Calculated properties

aminated (001) surface of monoclinic HfO2 with 3.8 bridging NH2 and 3.8 bridging OH groups per nm², F atom (in C4F5; bonded to C; F-C 1.36 Å) of reacted hexafluorobutadiene (split into C4F5 (on O) and F (on Hf)), coverage 0.95 × 10¹⁴ cm⁻² / HSE06 ΔSCF on r2SCAN+rVV10 geometries (remark: its lab check passed, but had no case like this; the surface is metastable, as it has a lower form; other products may be lower; less sure, as electrons probably drifted into a level that the hole pulls down) / binding energy Eb of the fluorine 1s level with respect to the vacuum level of the surface without adsorbates (calibrated to one measured line) 691.73 eV